Simulation summary

## Rb3MoH7 (Fmm2)
r2SCAN results
mean atomic volume: 16.8 A^3/atom

## RbNaTl2Cl8 (I-4)
r2SCAN+rVV10 results
mean atomic volume: 28.8 A^3/atom

## Ti6MnAs2 (P-62m)
r2SCAN results
mean atomic volume: 15.8 A^3/atom

## CaMgIn3 (I-4m2)
r2SCAN results
mean atomic volume: 26.7 A^3/atom

## ScRhPdBi (F-43m)
r2SCAN results
mean atomic volume: 18.1 A^3/atom

## Ra4CaMn2MoO12 (R3m)
r2SCAN+U results
mean atomic volume: 15.0 A^3/atom

## Ta2NbRh (P42/mmc)
r2SCAN results
mean atomic volume: 17.0 A^3/atom

## HfZr2C2 (C2/c)
r2SCAN results
mean atomic volume: 15.5 A^3/atom